DFT results

Cl6 Te1 Tl2 in Fm-3m, no. 225 (uniaxial [001] strain of -2%) was studied in GW (G₀W₀@PBE), where its computed band gap equals 3.20 eV.

rock-salt lithium hydride was studied in PET-OMAD-S (machine-learned potential), where its longitudinal speed of sound in a polycrystal equals 10.18 km/s, its transverse speed of sound in a polycrystal equals 6.668 km/s and its elastic Debye temperature equals 1097 K. Experimentally, it has a longitudinal speed of sound of 10.15 km/s (polycrystal, 298 K, 7Li isotope, Voigt average of single-crystal constants, ultrasound), a transverse speed of sound of 6.7 km/s (polycrystal, 298 K, 7Li isotope, shock waves) and a Debye temperature of 936 K (0 to 298 K, calorimetric, average over temperature range).

Within revPBE+SOC, double perovskite strontium magnesium tungstate in I4/m, no. 87 (under biaxial strain of -2% in the (001) plane) is found to have a volume of 12.7 Å³ per atom.

TaNb2CN2 in Imm2 (-3% biaxial strain in the (001) plane) was studied in DFT (PBEsol), where its volume equals 10.4 Å³ per atom.